Simulation summary

vdW-DF-C09 run on TaRh3Zn2 in P4/mmm (remark: doubtful: it includes the strain energy of another functional's geometry) finished: formation energy = -0.56 eV per atom
HSE06 run on rhombohedral InS in R-3m, rhombohedral finished: calculated smallest direct gap = 1.642 eV; vs experiment: InS (β, orthorhombic): smallest direct gap 2.58 eV
r²SCAN run on rhombohedral Li2AgBiI6 in R3, rhombohedral finished: density = 5.115 g/cm³, mean distance to the nearest neighbour = 2.880 Å, lattice constant a = 7.622 Å, lattice constant c = 21.14 Å, mean distance from the I site to its 4 nearest neighbours = 3.155 Å
LDA run on In4AlBi5 in I-4 (remark: doubtful: it includes the strain energy of another functional's geometry) finished: formation energy = 0.05 eV per atom
HSE06 run on hexagonal NbPdAl in P63/mmc, hexagonal, on the lattice of NbPdGa finished: density of states within about 0.2 eV of the Fermi level = 0.576 states/eV per atom
OFR2 run on Mg3Rh2Ni in Cmmm finished: density of states within about 0.2 eV of the Fermi level = 0.476 states/eV per atom
PBEsol run on EuGe2-type BaSi2, -1.6% uniaxial strain along [11-20] finished: density of states within about 0.2 eV of the Fermi level = 0.358 states/eV per atom, mean Fermi velocity = 5.923 10⁵ m/s, Drude plasma energy (mean over directions) = 4.042 eV, resistivity times mean free path, ρλ (mean over directions) = 20.83 10⁻¹⁶ Ω m², energy relative to the unstrained cell = 1.963 meV/atom, uniaxial stress, positive in tension = -1.572 GPa
WC run on tetragonal TaTiRu4Rh2 in P4/mmm, tetragonal finished: density of states within about 0.2 eV of the Fermi level = 1.069 states/eV per atom
PBEsol+D3(BJ) run on trigonal AlAsSiSe in P3m1, trigonal finished: formation energy = -0.30 eV per atom
vdW-DF2 run on tetragonal PtRhAl2 in I4/mmm, tetragonal finished: lowest optical phonon at the zone centre (negative if imaginary) = 11.35 cm⁻¹
r²SCAN run on trigonal Zr2Cu4ZnAl in P-3m1, trigonal, on the lattice of Zr2Ni4ZnAl finished: calculated band gap = 0.00 eV
optPBE-vdW run on monoclinic ordered Hf0.75Zr1.25S in Cm, monoclinic finished: formation energy = -1.13 eV per atom
HSE06 run on YAgCuIn in Imm2 finished: volume = 19.9 Å³ per atom
HSE06 run on cubic TiPtZnIn in F-43m, cubic finished: volume = 16.5 Å³ per atom
PBEsol+DMFT run on trigonal Ba2TiMnSe6 in P-3m1, trigonal, +2.25% biaxial strain in the (0001) plane (remark: not the ground state) finished: calculated band gap = 0.00 eV
r²SCAN run on chalcopyrite AgAlS2, at 0.5 GPa finished: lattice constant a = 5.719 Å, lattice constant c = 10.31 Å, density = 3.918 g/cm³, mean distance to the nearest neighbour = 2.331 Å, shortest distance from Al to its first shell of neighbours = 2.255 Å, longest distance from Al to its first shell of neighbours = 2.255 Å; vs experiment: AgAlS2 (chalcopyrite, I-42d) at ambient pressure: a = 5.707, c = 10.28 Å (298 K), density 3.94 g/cm³
r²SCAN run on TiGe in P63/mmc finished: density of states within about 0.2 eV of the Fermi level = 0.388 states/eV per atom, mean Fermi velocity = 3.887 10⁵ m/s
mBEEF run on tetragonal Ag2AlBSe4 in I-4, tetragonal finished: calculated smallest direct gap = 2.010 eV
r²SCAN run on tetragonal HfZr4Cu in P4/mmm, tetragonal, on the lattice of HfZr4Ag finished: mean distance to the nearest neighbour = 3.041 Å, mean distance from the Cu site to its 12 nearest neighbours = 2.991 Å
HISS+SOC run on rhombohedral Ga3B2P5 in R3m, rhombohedral finished: calculated band gap = 1.62 eV
LDA run on tetragonal K2NaLiS2 in P-4m2, tetragonal finished: volume = 22.0 Å³ per atom
HSE06 run on cubic ordered Mg0.75Hg0.25S in P-43m, cubic finished: calculated smallest direct gap = 2.996 eV
r²SCAN run on InAlAsSb in Pmm2, +2.4% uniaxial strain along [010], other dimensions held finished: lowest optical phonon at the zone centre (negative if imaginary) = 38.84 cm⁻¹
rev-vdW-DF2 run on rhombohedral Fr2BaPbF6 in R3, rhombohedral (remark: doubtful: it includes the strain energy of another functional's geometry) finished: energy of mixing from FrPbF3 and FrBaF3 in the R3c structure = -0.165 meV/atom